DFT results

At the RPBE//r²SCAN+rVV10 level, the reaction O-H* + O-SiH2(NEt2)* → (O)2SiH2* + HNEt2 (later ligand exchange; following O-H* + SiH2(NEt2)2 → O-SiH2(NEt2)* + HNEt2; the grafted Si is bonded to one O of the surface) on Si(100)-(2×1) with one Si–OH and one Si–H on every dimer (same-side OH ordering along the row) (periodic cell with a 1.18 nm² cross section) (remark: not checked against measurements; may be largely strain) shows an E(separated products) − E(initial state) of -0.51 eV, a reaction energy excluding product desorption of -0.29 eV and an energy cost of releasing the product molecule from the surface into the gas phase of -0.22 eV.
At the r²SCAN level, an O vacancy near the interface of monoclinic ZrO2(001) on amorphous SiO2 (3.5 Å into the monoclinic ZrO2 from interface 2, at a site bonded to 3 Zr, Fermi level at the VBM of monoclinic ZrO2, against O2 molecules) (remark: one site in one model; a nearby site is lower; a lower state of another sort isn't counted; not checked against measurements) shows a defect formation energy in charge state +1 of 3.09 eV.
At the ωB97M-V/SMD//B3LYP-D4 level, the aqueous cleavage of the Si-As bond of SiH2(OH)-AsH2 (a cluster model of arsenic-doped silicon) by HF2⁻ with NH4⁺ (extra explicit H2O: 3, etchant: 1 mol/L, preassociated, mechanism: associative, path: alternative to lowest found) (remark: this method missed its lab check) shows an overall free-energy barrier ΔG‡ (25 °C, largest climb from the reactants or any earlier minimum) of 59.9 kJ/mol.
According to GGA-PBEsol, diffusion of the interstitial H along the coincidence interface of NiAl(110) with Ru(0001) (near-coincidence match 8:15, rotated through 30°, Ru layer strained in plane by -0.2% and -2.2%) (remark: the same calculation in r2SCAN missed its lab check; an idealized interface) has a ΔE_seg (reference: same defect in bulk NiAl, negative = segregation favored) of -0.62 eV.